Formula & Symmetry & Case & Method & Remark & Result \\
\hline
Ba₂Zn₃As₂O₂ & I4/mmm & -1.5% biaxial strain in the (100) plane & PBEsol+D3 & - & E_strained − E_unstrained 3.536 meV/atom; average in-plane normal stress (+ tensile, − compressive) -2.215 GPa \\
LiV₂O₄ & Fd3̄m & +1.5% biaxial strain in the (001) plane, other dimensions held & PBEsol & - & net magnetization 0.40 μ_B/atom \\
perovskite RbVF₃ & - & - & PBE & - & VRH shear modulus G 34.76 GPa; Young's modulus (Voigt–Reuss–Hill average) 89.03 GPa; largest local magnetic moment (spin contribution) 2.546 μ_B; VRH Poisson's ratio 0.281; aggregate compressional wave velocity V_P 5.181 km s⁻¹; shear sound speed (polycrystalline) 2.860 km s⁻¹ \\
SnSi₅Ge₆ & Cm & - & PBEsol & doubtful: the gap is so narrow that the bands may be inverted & hole effective mass m_h* harmonically averaged over directions 0.123 m_e \\